Task: estimate the DFT-r2SCAN result for NaInTe2 (sodium indium telluride) in I-42d.
Answer: rigidity modulus 6 GPa and E 17 GPa

Task: estimate the DFT-r2SCAN result for ZrNi2Si2 (zirconium nickel silicide) in I4/mmm.
Answer: rigidity modulus 90 GPa and E 231 GPa

Task: estimate the r2SCAN+rVV10 result for Na2CdF4 (sodium cadmium fluoride) in Pbam.
Answer: bulk modulus K 55 GPa

Q: What does r2SCAN+U give for Mn16O31S in Fmm2 (remark: the magnetic order is undecided)?
A: The magnetization M is 0.1 μB per atom.

Q: What does r2SCAN+rVV10 give for Ni5SbTe2 in I4/mmm?
A: The degree of elongation of the equilibrium particle shape is 1, the equilibrium morphology flatness is 4.01, the Wulff area fraction of the main facet family is 65 %, the mean specific surface energy of the Wulff polyhedron is 0.552 J m-2, the 5 nm particle formation energy is -0.091 eV per atom and the equilibrium morphology sphericity is 0.69.

Task: estimate the DFT-HSE06 result for dysprosium orthoniobate in C2/c.
Answer: volume per atom 12 Å^3/atom

Task: estimate the r2SCAN, against HSE06's band edges result for the P_i defect in MgHgZn2S4 (magnesium mercury zinc sulfide) in I-42m.
Answer: donor ionization energy ΔE_D from the conduction band edge 0.95 eV, acceptor level above the VBM 1.88 eV and deepest defect level measured from the nearest band edge 0.95 eV

Task: estimate the DFT-r2SCAN result for the (001) surface plane of Nb3Be2B4 (niobium beryllium boride) in C2/m.
Answer: surface energy per unit area 2.8 J m-2

Q: What does DFT-r2SCAN give for calcium pyrotantalate in Fd-3m?
A: The density is 6.48 g cm⁻³, the energy relative to competing phases is 14 meV per atom and the cohesive energy (E_coh) is 6.92 eV per atom.

Q: What does r2SCAN+rVV10 give for TaRhSi in Pnma?
A: The formation energy from the elements is -0.9 eV per atom.

Task: estimate the DFT-r2SCAN result for Cu2MgIn2S5 (copper magnesium indium sulfide) in Cm.
Answer: lowest energy change on exchanging the positions of two dissimilar atoms 0.01 eV

Task: estimate the DFT-r2SCAN result for the (100) surface plane of La5Sn2Te2 (lanthanum tin telluride) in Cmce (remark: on (100), O next to La, H to La and Sn).
Answer: energy barrier for H2O dissociation from the molecularly adsorbed state (r²SCAN) 0.30 eV and H2O dissociation TS energy (r2SCAN) -0.467 eV

Q: What does DFT-r2SCAN give for LiBiS2 (lithium bismuth sulfide) in R-3m?
A: The lowest energy change on exchanging the positions of two dissimilar atoms is 0.47 eV.

Q: What does DFT-r2SCAN give for TiV2N (titanium vanadium nitride) in C222_1?
A: The formation energy from the elements is -0.9 eV per atom.

Task: estimate the DFT-r2SCAN result for Ga7Re(BF4)8 in P1.
Answer: volume per atom 14 Å^3/atom

Q: What does BEEF-vdW, on RPBE's structures give for the (101) surface plane of Sr3NiZn2 intermetallic in Pnma?
A: The energy of adsorption E_ad of hydrogen at the BEEF-vdW level is -0.46 eV, the energy of adsorption E_ad of sulfur at the BEEF-vdW level is -3.05 eV and the ΔE_H* − ΔE_S* from BEEF-vdW is 2.59 eV.

Q: What does PET-MAD, by classical dynamics give for nickel digermanide in Cmce (temperature: 1000)?
A: The mean CLTE, 300 K to 1000 K (MD, universal potential) is 18.3 ppm/°C.

Q: What does r2SCAN+rVV10 give for Y4MgGa12 intermetallic in Im-3m?
A: The density is 6.20 g cm⁻³, the energy relative to competing phases is 42 meV per atom, the cohesive energy (E_coh) is 3.82 eV per atom and the DOS at E_F is 0.44 per eV per atom.

Q: What does DFT-r2SCAN give for Fe8Ni intermetallic in I4/mmm?
A: The magnetization M is 2.5 μB per atom.

Task: estimate the DFT-r2SCAN result for Nb16V15O76(AsO4) in Cm.
Answer: density 3.25 g cm⁻³, energy relative to competing phases 1 meV per atom and cohesive energy (E_coh) 6.28 eV per atom

Task: estimate the DFT-r2SCAN result for Be35RhO36 in P3m1.
Answer: formation energy from the elements -2.9 eV per atom

Task: estimate the HSE06+D3 result for CaMg2As2 in P-3m1.
Answer: theoretical band-gap energy 1.8 eV

Task: estimate the DFT-r2SCAN result for PaVO5 (protactinium vanadium oxide) in Pbcm.
Answer: rigidity modulus 66 GPa and E 174 GPa

Q: What does r2SCAN+rVV10 give for Mg2Hg2CdSe5 in I-4m2?
A: The density is 5.75 g cm⁻³, the energy relative to competing phases is 27 meV per atom and the cohesive energy (E_coh) is 2.80 eV per atom.

Q: What does DFT-r2SCAN give for Hf5Au3 intermetallic in P4/mmm?
A: The volume per atom is 20 Å^3/atom.

Q: What does DFT-r2SCAN give for the (10-11) surface plane of Ca3Ag2Al7 intermetallic in R-3m?
A: The r2SCAN molecular adsorption energy of H2 is -0.10 eV.

Task: estimate the revTPSS result for the O_i defect in miassite (Rh17S15).
Answer: binding energy of a single interstitial O atom -0.04 eV, ΔV on adding one O atom 3.8 Å³ and ΔM_tot of the cell on adding one O atom 0.00 μB

Q: What does r2SCAN+rVV10 give for wurtz-stannite Cu2MgSiSe4?
A: The equilibrium morphology flatness is 1.429, the Wulff area fraction of the main facet family is 36 % and the mean specific surface energy of the Wulff polyhedron is 0.47 J m-2.

Q: What does DFT-r2SCAN give for the V_Pt[0] defect in Pt3Ga7 intermetallic in Im-3m?
A: The vacancy-induced change in total magnetic moment is 0.00 μB.

Task: estimate the DFT-r2SCAN result for BaLa2ZnS5 (barium lanthanum zinc sulfide) in I4/mcm.
Answer: density 4.86 g cm⁻³, energy relative to competing phases -8 meV per atom and cohesive energy (E_coh) 5.07 eV per atom

Q: What does RPA on RPBE's orbitals, for r2SCAN's lowest face give for CaPd2Ge2 in I4/mmm?
A: The RPA surface energy is 1.07 J m-2.

Q: What does DFT-r2SCAN give for the (100) surface plane of Sr2Ni9Ge (strontium nickel germanide) in Cmmm?
A: The work function Φ is 3.5 eV.